DFT results

Sn3Zn2CdSe3Te3 [P31m]; HSE12s; calculated smallest direct gap: 1.722 eV